Simulation summary

We ran HISS + transition-state theory with a kT/h prefactor on an O vacancy near the interface of amorphous Al2O3 on single-layer WSe2 (2.1 Å into the amorphous Al2O3 from interface 1, total charge +1, reaction: H in the O vacancy → the vacancy + H on a nearby anion) (remark: one path at one site in one model; may include a change elsewhere in the stack; the reactants have a lower arrangement; not checked against measurements) and found that its log10(kf/s⁻¹) with zero-point energy correction at 125 °C is -20.5 and its log10(kf/s⁻¹) with zero-point energy correction at 400 °C is -6.6.
We ran rev-vdW-DF2 on the reaction cyclo[CH2CH2CHCHCH]* → CpH* + H* on Al/Cu-terminated θ-CuAl2(101) (remark: this method missed its lab check) and found that its forward activation barrier from the adsorbed reactant is 0.86 eV.
When Cl2 on the bare GaAs(110) surface (coverage 0.74 per nm², intact) is calculated with r2SCAN+rVV10 (remark: at best metastable, as a reacted form is lower in r2SCAN+rVV10), the Bader charge on the adsorbate (net, positive for electron loss) is -0.50 e and the vacuum-level change caused by the adsorbate is 0.50 eV.
When the Al_Si-B_Si complex in sinoite (Si2N2O) (charge 0, spin 1, about C1 symmetry, nucleus: Si with 1 O at 1.62 Å and 3 N at 1.70 to 1.77 Å, 1.77 Å from the atom with the most spin) is calculated with r2SCAN on HSE06 geometries (remark: the isotropic part lacks core polarization), the ²⁹Si a_iso is 14.4 MHz and the anisotropic ²⁹Si hyperfine constant b (A∥ = a + 2b) is 0.12 MHz.
When the aqueous cleavage of the Si-N bond of SiF3-NHCH3 (a cluster model of SiCN) by HF2⁻ (3 further explicit waters, etchant at 1 mol/L, associative path) is calculated with r2SCAN-D4/SMD//B3LYP-D4 (remark: this method missed its lab check; ωB97M-V's Si-N barriers are far below those from measured etch rates), the ΔG‡(25 °C, largest rise from reactants or any earlier minimum) is 57.2 kJ mol⁻¹ and the log10 of the Eyring rate constant per bond (s⁻¹) at 25 °C and 1 M etchant is 2.8.
When the S_C-N_i complex in 4H-SiC (4H polytype, charge 0, spin 1/2, on the hexagonal site of C, about C1 symmetry, nucleus: C with 4 Si at 1.84 to 1.88 Å, 1.84 Å from the atom with the most spin) is calculated with r2SCAN on HSE06 geometries (remark: this charge is never the stable one), the ∫(ρ↑ − ρ↓) dV over the atom's Voronoi cell is 0.036 electrons.
We ran DFT-HSE06 on atomic nickel adsorbed on suspended monolayer 2H-MoS2 subjected to 4% equibiaxial tension (remark: a hybrid suits the metal reservoir poorly; not checked against measurements) and found that its formation enthalpy of the neutral defect with respect to fcc Ni is 1.33 eV.
We ran HSE06 on r2SCAN+rVV10 geometries on polar orthorhombic (Pca21) HfO2 with Al on 6.25% of the cation sites and Nb on 6.25% of the cation sites (clamped to the polar phase's (001) plane at 0% biaxial strain, in its own lowest orientation, one quasi-random Hf28Al2Nb2O64 cell) (remark: not checked against measurements) and found that its highest occupied state relative to that of the polar Pca2_1 film (anion alignment) is 0.00 eV and its conduction band edge relative to that of the polar Pca21 film, with levels aligned at the anions is 0.00 eV.
When the reaction O-H* + GaI3 → O-GaI2* + HI (first ligand exchange) on hydroxyl-covered β-Ga2O3(010) surface bearing 5.8 terminal and 5.8 bridging OH groups nm⁻² (1.37 nm² cell) is calculated with transition-state theory on r2SCAN+rVV10 (remark: this method missed its lab check on barriers; a lower path may exist), the log10 of the gas-surface reaction rate in s⁻¹ per free site at a reactant gas pressure of 1 Torr and 400 °C is 1.8, the lg(k/s⁻¹), adsorbed state → TS, at 100 °C is -6.5, the lg(k/s⁻¹), adsorbed state → TS, at 200 °C is -2.5, the lg(k/s⁻¹), adsorbed state → TS, at 300 °C is 0.1 and the lg(k/s⁻¹), adsorbed state → TS, at 400 °C is 2.0.
When the Al_Ga-Be_i complex in gallium nitride (GaN) (charge +2, atom: Al with 4 N at 1.83 to 1.95 Å and 1 Be at 2.24 Å, part of the defect) is calculated with r2SCAN ΔSCF (remark: such values missed their lab check, which had only other elements), the Al 2p core-level binding energy shift relative to substitutional Al on the Ga site in charge state 0 is 1.16 eV, the Al 2p initial-state CLS vs. Al_Ga (q = 0) is 1.18 eV and the final-state component of the Al 2p CLS (vs. Al_Ga with q = 0) is -0.02 eV.
When gaseous MoO2(Me-amd) (name: (N,N'-dimethylacetamidinato)dioxomolybdenum) is calculated with binary-encounter-Bethe (BEB) theory on Hartree-Fock orbitals with an ωB97M-V threshold (remark: not checked against measurements), the electron-impact ionisation rate coefficient for Maxwellian electrons at kT = 2 eV is 3.8e-16 m³/s, the electron-impact ionisation rate coefficient for Maxwellian electrons at kT = 3 eV is 2.9e-15 m³/s and the electron-impact ionisation rate coefficient for Maxwellian electrons at kT = 5 eV is 2e-14 m³/s.
We ran HSE06 on r2SCAN geometries on an O atom (bonded to 4 Zn; 2.83 Å from the defect) at an O vacancy holding one H (charge -1; as H on metal; the missing O was bonded to 1 Ga and 3 Zn; nearest metals Zn at 1.8 Å, Zn at 1.9 Å, Ga at 2.3 Å, Zn at 2.4 Å and Zn at 3.3 Å) in amorphous oxide of Ga and Zn in the atomic ratio 1:2 (remark: such values missed their lab check; a learned potential made the glass; metals trap two of the electrons, and in HSE06 such forms are almost never as stable as charge +1; includes a lasting rearrangement of the glass) and found that its ¹⁷O quadrupole coupling constant (C_Q) is -1.62 MHz.
We ran PBEsol on r2SCAN geometries on iron interstitial in hydrogenated SiCN glass, 39 at.% hydrogen (Fermi level at mid-gap) (remark: not checked against measurements; the glass is a bond-switching model) and found that its most stable charge state is 0.00 e.
When HfCp(NMe2)3 adsorbed on fluorinated anatase TiO2(101), with 5.2 terminal F and 5.2 bridging F per nm² (coverage 0.86 per nm², intact) is calculated with RPBE-D3//r2SCAN+rVV10 (remark: not checked against measurements; the gap nearly closes, so it's sensitive to the cell and method), the adsorption energy, defined as E(adsorbate/surface) − E(surface) − E(free adsorbate) is -1.50 eV.
We ran ωB97M-V/SMD//B3LYP-D4 on InF2(H2O)–NHIn(OH)2(H2O) + H3O⁺(aq) (In–N acid hydrolysis, InN cluster model) (3 further explicit waters, etchant at 1 mol/L, hydrolysis) (remark: this method missed its lab check; the metal has fewer neighbors than in many solids, so may react far more easily than its film; the metal may hold too few waters; ωB97M-V's barriers on metals are below measured ones; forms with a further bridge, which can be much lower, were left out) and found that its gas-phase electronic energy term in the Gibbs free energy barrier ΔG‡ at 25 °C is 216.0 kJ mol⁻¹, its implicit-solvent correction to the activation free energy at 25 °C is -125.9 kJ mol⁻¹, its zero-point component ΔE_ZPE of the Gibbs activation energy at 25 °C is -11.2 kJ mol⁻¹, its thermal correction to ΔH‡ at 25 °C (ZPE not included) is 1.1 kJ mol⁻¹ and its entropic contribution (−TΔS‡) to the Gibbs free energy of activation at 25 °C is -3.2 kJ mol⁻¹.
When the reaction Ga(CH3)3(g) + H* → Ga(CH3)2* + CH4(g) (exchange with a surface group; the molecule's C atom bonds to the surface group's H atom, and the rest of the molecule stays on the surface) at a surface N adatom on H-covered 2×2 InN(0001) with adsorbed N adatoms (1.30 nm² cell) is calculated with transition-state theory on RPBE//r2SCAN+rVV10 (remark: not checked against measurements), the log10 of the gas-surface reaction rate in s⁻¹ per free site at a reactant gas pressure of 1 Torr and 400 °C is -4.6, the log10 of the gas-surface reaction rate in s⁻¹ per free site at a reactant gas pressure of 1 Torr and 550 °C is -3.5, the log10 of the gas-surface reaction rate in s⁻¹ per free site at a reactant gas pressure of 1 Torr and 700 °C is -2.8, the common logarithm of the rate constant in s⁻¹ for going from an intermediate over the barrier at 400 °C is 1.0, the common logarithm of the rate constant in s⁻¹ for going from an intermediate over the barrier at 550 °C is 3.2 and the common logarithm of the rate constant in s⁻¹ for going from an intermediate over the barrier at 700 °C is 4.8.
We ran rev-vdW-DF2 on monolayer SnSSe on monolayer ZrS2, Se-Sn-S from the bottom, in AbC AbC stacking (sites lettered from the bottom, anions in capitals, strained to a common lattice) (remark: not checked against measurements) and found that its electrostatic potential difference (vacuum above minus vacuum below) is -302.8 mV, its rigid-layer shear (C) mode frequency is 17.2 cm-1 and its layer-breathing mode (LBM) frequency for rigid layers is 35.5 cm-1.
We ran BEEF-vdW + harmonic transition-state theory on rescaled rev-vdW-DF2 geometries and vibrations on outward diffusion of O at the Si/Ti-terminated Ti5Si3(0001) surface (2.1 O atoms/nm², from its most stable site 2.15 to 4.3 Å deep to that up to 2.15 Å deep) (remark: not checked against measurements) and found that its log₁₀ k (T = 200 °C, k in s⁻¹) is -15.5, its log₁₀ k (T = 300 °C, k in s⁻¹) is -10.6 and its log₁₀ k (T = 400 °C, k in s⁻¹) is -7.1.
We ran DFT-HSE06 on the Al_C-Al_C complex in cubic diamond (C) (charge +1, spin 1/2, about Cs symmetry, nucleus: C with 3 C at 1.49 to 1.63 Å and 2 Al at 1.79 to 2.26 Å, 4.17 Å from the atom with the most spin) and found that its carbon-13 contact hyperfine coupling is 8.99 MHz, its dipolar ¹³C hyperfine coupling constant T (A∥ = a_iso + 2T) is 4.29 MHz, its ∫(ρ↑ − ρ↓) dV over the atom's Voronoi cell is 0.032 electrons, its l = 0 projected spin population in the atom's PAW sphere is 0.002 electrons and its PAW-sphere p spin population of the atom is 0.022 electrons.
When the reaction Ir(MeCp)(cod)* → Ir(cyclo[CCH2CH2CHCHCH2CH2CH])(MeCp)* + H* on Ir(111) precovered with 7.4 O per nm² (1.61 nm² cell, cod: 1,5-cyclooctadiene) is calculated with optB88-vdW//rev-vdW-DF2 (remark: the same calculation in rev-vdW-DF2 missed its lab check on clean surfaces' barriers; includes a transfer of charge that depends on the cell, and is probably overstated), the forward activation barrier from the adsorbed reactant is 1.43 eV.
When the V_Al–S complex in cubic Sc-Al compound ScAl [Pm-3m] (S next to 1 Al and 4 Sc, including the vacancy's formation, S taken from H2S with release of H2, removed Al referred to the pure element) is calculated with DFT-r2SCAN (remark: not checked against measurements), the heat of solution without zero-point correction is -0.26 eV and the ZPE-corrected solution energy is -0.34 eV.
When the Ca_Y-Zr_Y complex in cubic Y2O3 (charge -1, spin 1/2, on the Y site with 6 O at a mean 2.28 Å and the Y site with 6 O at a mean 2.28 Å, about C1 symmetry, nucleus: O with 1 Zr at 2.15 Å and 3 Y at 2.24 to 2.34 Å, 2.15 Å from the atom with the most spin) is calculated with r2SCAN on HSE06 geometries (remark: in a test radical the isotropic part was over 25% off the all-electron value), the isotropic hyperfine interaction with the oxygen-17 nucleus is -16.7 MHz and the anisotropic part b of the ¹⁷O hyperfine interaction (A∥ = a_iso + 2b) is -5.41 MHz.
When a freestanding NW (wire axis ∥ [0001], D = 0.86 nm) of trigonal Cu-Al compound Cu2Al3 [P-3m1] (20 atoms per repeat, as Al12Cu8) is calculated with DFT-r2SCAN, the average bond length change upon relaxation from the ideal cut is -0.7 % and the maximum internuclear distance across the wire is 7.1 Å.
We ran rev-vdW-DF2 on HI adsorbed on the Mo(110) surface precovered with 1.7 × 10^14 C6H6/cm² (1.75 nm² cell) (remark: this method missed its lab check on clean surfaces; an adsorbed state may be short-lived; the clean surface's cell may differ in width) and found that its change in adsorption energy relative to the clean surface (positive = weaker binding) is 0.01 eV.